dissociation of adsorbed SiI3OH into adsorbed SiI3 and OH on the Si-terminated Mo3Si(110) surface | harmonic transition-state theory on rev-vdW-DF2 (remark: this method missed its lab check on barriers; DFT didn't follow the whole path) | log10(k_1/s⁻¹), forward step, T = 200 °C: 0.8 | log10(k_1/s⁻¹), forward step, T = 300 °C: 2.9 | log10(k_1/s⁻¹), forward step, T = 400 °C: 4.4 | log10 k_b (s⁻¹ per site, unit coverages) at 300 °C: 2.3 | reactive sticking coefficient at 300 °C (log10): 0.0
splitting of Al(CH3)3* into Al(CH3)2* + CH3* on the mixed aluminum/nickel-terminated NiAl(110) surface | harmonic transition-state theory on RPBE//rev-vdW-DF2 | log10(k_1/s⁻¹), forward step, T = 200 °C: 11.2 | log10(k_1/s⁻¹), forward step, T = 300 °C: 11.6 | log10(k_1/s⁻¹), forward step, T = 400 °C: 11.8 | log10 k_b (s⁻¹ per site, unit coverages) at 300 °C: 10.1 | reactive sticking coefficient at 300 °C (log10): -7.0
the reaction CH2CCCHCHCHCC* → CH2CCCHCHCH* + C2* on Al/Ir-terminated IrAl(110) | harmonic transition-state theory on r²SCAN+rVV10//rev-vdW-DF2 (remark: the same calculation in rev-vdW-DF2 missed its lab check on barriers) | log10(k_1/s⁻¹), forward step, T = 200 °C: 0.4 | log10(k_1/s⁻¹), forward step, T = 300 °C: 2.5 | log10(k_1/s⁻¹), forward step, T = 400 °C: 4.1 | log10 k_b (s⁻¹ per site, unit coverages) at 300 °C: 2.9
decomposition of adsorbed Al(N(CH3)2)Cl2 to adsorbed AlCl2 and N(CH3)2 on aluminum-terminated RuAl(100) | harmonic transition-state theory on optB88-vdW//rev-vdW-DF2 (remark: the same calculation in rev-vdW-DF2 missed its lab check on barriers) | log10(k_1/s⁻¹), forward step, T = 200 °C: 0.3 | log10(k_1/s⁻¹), forward step, T = 300 °C: 2.7 | log10(k_1/s⁻¹), forward step, T = 400 °C: 4.3 | log10 k_b (s⁻¹ per site, unit coverages) at 300 °C: 11.7 | reactive sticking coefficient at 300 °C (log10): 0.0
reaction Ta((CH3)3CNH)(NH)* → Ta((CH3)3CN)(NH)* + H* on N-terminated ε-TaN(10-11) | harmonic transition-state theory on RPBE//rev-vdW-DF2 | log10(k_1/s⁻¹), forward step, T = 200 °C: 5.7 | log10(k_1/s⁻¹), forward step, T = 300 °C: 6.9 | log10(k_1/s⁻¹), forward step, T = 400 °C: 7.8 | log10 k_b (s⁻¹ per site, unit coverages) at 300 °C: -0.1
H-transfer step from adsorbed RhH(PF3) to the Rh(111) surface, RhH(PF3)* → Rh(PF3)* + H* | harmonic transition-state theory on rev-vdW-DF2 (remark: this method missed its lab check on barriers; a ligand is bound by another atom than usual) | log10(k_1/s⁻¹), forward step, T = 200 °C: 11.4 | log10(k_1/s⁻¹), forward step, T = 300 °C: 11.8 | log10(k_1/s⁻¹), forward step, T = 400 °C: 12.1
acac* → CH3C(O)CHC(CH2)O* + H* on the Mo(321) surface, acac: acetylacetonate | harmonic transition-state theory on RPBE//rev-vdW-DF2 | log10(k_1/s⁻¹), forward step, T = 200 °C: 8.4 | log10(k_1/s⁻¹), forward step, T = 300 °C: 9.2 | log10(k_1/s⁻¹), forward step, T = 400 °C: 9.8 | log10 k_b (s⁻¹ per site, unit coverages) at 300 °C: 4.3
surface reaction Si3H8(ad) → SiH3SiH2(ad) + SiH3(ad) on Si-terminated TiSi2(021) (C49 phase, axis order a < c < b) | harmonic transition-state theory on rev-vdW-DF2 (remark: this method missed its lab check on barriers; an adsorbate has partly split; further bonds break past the saddle) | log10(k_1/s⁻¹), forward step, T = 200 °C: 11.5 | log10(k_1/s⁻¹), forward step, T = 300 °C: 11.7 | log10(k_1/s⁻¹), forward step, T = 400 °C: 11.9